Computed values

C12H16N4Na (C2/c) / r²SCAN+rVV10 / formation enthalpy -0.1 eV/atom
Sn5RhLa (P4/mmm) / DFT-r2SCAN / K/μ 3.18
Ca3AsP (P21/c) / HSE06 + spin-orbit coupling / intrinsic thermopower along the second most conductive direction at 900 K -161 μV K⁻¹
AgPtBa2 (Amm2) / DFT-r2SCAN / principal component of the electric field gradient at the platinum site 12.4 ×10²¹ V/m² / asymmetry parameter of the electric field gradient at Pt 0.44
Ge3Si13 (P1) / HSE06 + spin-orbit coupling / Seebeck coefficient α (undoped, direction of maximum σ, T = 600 K) -54 μV K⁻¹ / Seebeck coefficient α (undoped, direction of maximum σ, T = 900 K) -13 μV K⁻¹ / intrinsic thermopower along the second most conductive direction at 900 K -26 μV K⁻¹ / undoped Seebeck coefficient along the third-best conducting direction at 900 K -32 μV K⁻¹
FeSr2GeN (P21/m) / r²SCAN + spin-orbit coupling / orbital moment μL of Fe for spins parallel to [1 0 −0.37] 0.071 μ_B / orbital moment μL of Ge for spins parallel to [1 0 −0.37] 0.000 μ_B / orbital moment μL of N for spins parallel to [1 0 −0.37] -0.002 μ_B / orbital moment μL of Fe for b-axis magnetisation 0.033 μ_B / orbital moment μL of Ge for b-axis magnetisation 0.011 μ_B / orbital moment μL of N for b-axis magnetisation 0.007 μ_B
IrCs4O4 (C2/m) / DFT-r2SCAN / principal component of the electric field gradient at the iridium site 53.0 ×10²¹ V/m² / asymmetry parameter of the electric field gradient at Ir 0.00 / Ir NQCC (absolute value) 1045 MHz / highest-frequency Ir NQR line 523 MHz
Fe4Cu3HoO12 (Im-3), 300 K / r²SCAN+U / κph 2.3 W/m·K / phonon thermal conductivity for a grain size of 100 nm 2.1 W/m·K / lattice contribution to the thermal diffusivity 0.72 mm²/s
Al2Ca8Si (Immm) / DFT-r2SCAN / principal component of the electric field gradient at the aluminum site -1.67 ×10²¹ V/m² / asymmetry parameter of the electric field gradient at Al 0.11 / Al NQCC (absolute value) 5.91 MHz / highest-frequency Al NQR line 1.77 MHz / principal component of the electric field gradient at the silicon site -3.10 ×10²¹ V/m² / asymmetry parameter of the electric field gradient at Si 0.75
IrHg2F8 (C2/m) / DFT-r2SCAN / Ir NQCC (absolute value) 821 MHz / highest-frequency Ir NQR line 426 MHz
WTe2 (tungsten ditelluride) (P-6m2) / r²SCAN + spin-orbit coupling (remark: The undoped crystal's own electrons and holes change the coefficient by 10 μV/K or more up to 10¹⁹ per cm³ at 900 K, and the second set's often at heavier doping and lower temperature too. Those values hang on the gap, and on giving electrons and holes the same relaxation time. r2SCAN usually makes a gap too narrow. HSE06 gives these bands a gap of 0.97 eV) / undoped electrical conductivity over relaxation time along the c axis at 600 K 0.0011 ×10¹⁸ per Ω m s / undoped electrical conductivity over relaxation time along the c axis at 900 K 0.023 ×10¹⁸ per Ω m s
SnInPtCa (Cmc21) / DFT-r2SCAN / principal component of the electric field gradient at the platinum site -7.95 ×10²¹ V/m² / asymmetry parameter of the electric field gradient at Pt 0.69